Simulation summary

## TiN(111) capped with a complete F layer in place of the next N layer, tetrakis(ethylmethylamido)hafnium adsorbed, supercell area of 0.93 nm²
RPBE//r2SCAN+rVV10 results
remark: not checked against measurements; crowded by its periodic images
adsorption energy for molecular (undissociated) adsorption, negative if favourable: 0.62 eV

## amorphous HfO2 with 6.7 OH per nm², reaction O-[C5H10F3Si]* + Hf(NMe2)4 → O-Hf(NMe2)3* + [C5H10F3Si]NMe2 (Hf(NMe2)4 = tetrakis(dimethylamido)hafnium) at a full inhibitor layer of (dimethylamino)dimethyl(3,3,3-trifluoropropyl)silane (bound by SiMe2(C2H4CF3)(NMe2) + H* → SiC5H10F3* + C2H7N; 1.7 per nm²), less one molecule per cell,, 1.19 nm² cell, gas at 10 Pa
transition-state theory on r2SCAN+rVV10 results
remark: not checked against measurements; an unconfirmed saddle; one patch of a glass that a learned potential made; with estimated vibrations
log10 of the pre-exponential factor for the reaction from the adsorbed state in s⁻¹ at 250 °C: 7.5
log k (base 10, k in s⁻¹) for the surface reaction from the adsorbed state at 250 °C: -6.7

## a-SiO2 with a surface OH coverage of 4.1 per nm², reaction [C7H5O2]* + Ru(tmm)(CO)3 → [C7H5O2]Ru(tmm)(CO)2* + CO (Ru(tmm)(CO)3 = tricarbonyl(trimethylenemethane)ruthenium) at a full inhibitor layer of benzoic acid (bound by PhCOOH + OH* → C7H5O2* + H2O; 3.4 per nm²), less one molecule per cell,, supercell area of 1.45 nm²
r2SCAN+rVV10 results
remark: an unconfirmed saddle; one patch of a glass that a learned potential made; the slab has a lower form
length of the reacting Ru–O bond in the transition-state structure: 2.62 Å
length of the reacting Ru–C bond in the transition-state structure: 2.78 Å

## bare Ru(0001) slab, bis(ethylcyclopentadienyl)ruthenium adsorbed on a full inhibitor layer of 1-octanethiol (bound by OctSH → C8H17S* + ½ H2; 5.7 per nm²), lateral cell area 1.57 nm², under 10 Pa of gas
transition-state theory on rev-vdW-DF2//r2SCAN+rVV10 results
remark: not checked against measurements; with estimated vibrations
log10 of the fractional coverage of physisorbed or chemisorbed intact molecules in equilibrium with the gas at 250 °C, not counting reactions: -11.6

## bare W(110) slab, reaction Hf(NMe2)4 → Hf(NMe2)3* + NMe2* (Hf(NMe2)4 = tetrakis(dimethylamido)hafnium) at a full inhibitor layer of aniline (bound by aniline → C6H6N* + ½ H2; 2.7 per nm²), lateral cell area 1.48 nm², under 10 Pa of gas
transition-state theory on r2SCAN+rVV10 results
remark: not checked against measurements; the inhibitors move aside, over an unknown barrier; the product can fall back, so it assumes a further step that takes 1 s; with estimated vibrations
log10 of the site-normalised net rate (s⁻¹) at 150 °C, parallel reactions not considered: -13.6
log10 of the site-normalised net rate (s⁻¹) at 250 °C, parallel reactions not considered: -13.7
log10 of the site-normalised net rate (s⁻¹) at 350 °C, parallel reactions not considered: -14.6